| Formula | Theory | Remark | Result |
|---|---|---|---|
| bond scission of adsorbed CH3C(CH2)C(CH2)(CH3)O that gives CH3C(CH)C(CH2)(CH3)O* and H* on ruthenium (0001) | rev-vdW-DF2 | this method missed its lab check | Ea from the adsorbed reactant 0.41 eV |
| the reaction Zn(C2H5)F* → Zn(C2H5)* + F* on Rh(111) | RPBE//rev-vdW-DF2 | - | Ea from the adsorbed reactant 0.14 eV; apparent activation barrier, referenced to the gas-phase reactant -0.18 eV |